- Li₂AuSn [F4̄3m], ε_biax = +1.2% in the (111) plane: r2SCAN density of states within about 0.2 eV of the Fermi level 0.249 states/eV per atom, mean Fermi velocity 10.67 10⁵ m/s, energy relative to the unstrained cell 2.142 meV/atom, mean in-plane stress, positive in tension 1.931 GPa
- MoAl [Cmmm], [100] axis strained uniaxially by +1.5%: rSCAN density of states within about 0.2 eV of the Fermi level 0.542 states/eV per atom
- ZrNiSi₂ [Pmn2₁], +1.6% biaxial strain in (001), no Poisson relaxation: r2SCAN density of states within about 0.2 eV of the Fermi level 0.265 states/eV per atom
- NbTi₃Si₄ [Pmmm]: revTPSS density of states within about 0.2 eV of the Fermi level 0.575 states/eV per atom
- GePb₂ [P3̄m1]: revPBE density of states within about 0.2 eV of the Fermi level 0.232 states/eV per atom
- Pt2CuAl [P4/mmm], +1.5% uniaxial strain along [110]: LDA density of states within about 0.2 eV of the Fermi level 0.175 states/eV per atom, mean Fermi velocity 6.230 10⁵ m/s, energy relative to the unstrained cell 1.860 meV/atom
- Ag2CuSn [Pmn21], at 20 GPa: PBEsol density of states within about 0.2 eV of the Fermi level 0.220 states/eV per atom
- CdMn3Te4 [P-3m1], at 6 GPa: r2SCAN density of states within about 0.2 eV of the Fermi level 0.062 states/eV per atom, spin polarisation near the Fermi level 46.84 %, largest spin moment on one atom 4.099 μB
- WMoTe₄, free-standing 2D crystal, +2% equibiaxial in-plane strain: MS2 (remark: doubtful) density of states within about 0.2 eV of the Fermi level 0.150 states/eV per atom
- SiC [P6₃/mmc]: WC density of states within about 0.2 eV of the Fermi level 0.101 states/eV per atom
- Ga3Te [Fm-3m]: r2SCAN density of states within about 0.2 eV of the Fermi level 0.524 states/eV per atom
- VS₂ [P3̄m1]: PBE+D3(BJ) density of states within about 0.2 eV of the Fermi level 0.697 states/eV per atom, mean Fermi velocity 3.352 10⁵ m/s
- InSn [P6₃/mmc]: LDA (remark: doubtful) density of states within about 0.2 eV of the Fermi level 0.551 states/eV per atom, mean Fermi velocity 10.72 10⁵ m/s
- CuCrTe2 [P-3m1]: vdW-DF-cx density of states within about 0.2 eV of the Fermi level 0.309 states/eV per atom, mean Fermi velocity 4.166 10⁵ m/s, spin polarisation near the Fermi level 63.64 %, largest spin moment on one atom 3.081 μB
- Mn₂Ni₂N [Cmmm], under 3 GPa pressure: optB88-vdW density of states within about 0.2 eV of the Fermi level 0.739 states/eV per atom, spin polarisation near the Fermi level -27.12 %, largest spin moment on one atom 2.612 μB
- NbZrS₂Te₂, free-standing 2D crystal, +1.2% equibiaxial in-plane strain: r2SCAN density of states within about 0.2 eV of the Fermi level 0.569 states/eV per atom, energy relative to the unstrained cell 2.395 meV/atom, mean in-plane stress, positive in tension 0.881 N/m
- AlBNAs [P3m1]: r2SCAN+rVV10 (remark: doubtful) density of states within about 0.2 eV of the Fermi level 0.159 states/eV per atom
- Ti₂SSe₃ [P3m1]: rev-vdW-DF2 (remark: doubtful) density of states within about 0.2 eV of the Fermi level 0.254 states/eV per atom
- L21 Fe₂CoGa: r2SCAN density of states within about 0.2 eV of the Fermi level 0.686 states/eV per atom, mean Fermi velocity 4.238 10⁵ m/s, spin polarisation near the Fermi level -56.48 %, largest spin moment on one atom 2.725 μB
- MoReSSe3 [P3m1]: PBE+D3(BJ) density of states within about 0.2 eV of the Fermi level 0.578 states/eV per atom
- Hf [Fm-3m]: r2SCAN density of states within about 0.2 eV of the Fermi level 1.361 states/eV per atom, mean Fermi velocity 4.502 10⁵ m/s
- zinc-blende WN: PBE density of states within about 0.2 eV of the Fermi level 0.924 states/eV per atom, mean Fermi velocity 4.796 10⁵ m/s
- KPrH2 [P-3m1]: PBE density of states within about 0.2 eV of the Fermi level 1.592 states/eV per atom, mean Fermi velocity 1.134 10⁵ m/s, spin polarisation near the Fermi level 67.79 %, largest spin moment on one atom 2.305 μB
- Fe₂RhCo [Cmcm], ε_biax = +3% in the (001) plane: PBE density of states within about 0.2 eV of the Fermi level 0.916 states/eV per atom, spin polarisation near the Fermi level -71.58 %, largest spin moment on one atom 2.993 μB, mean in-plane stress, positive in tension 8.406 GPa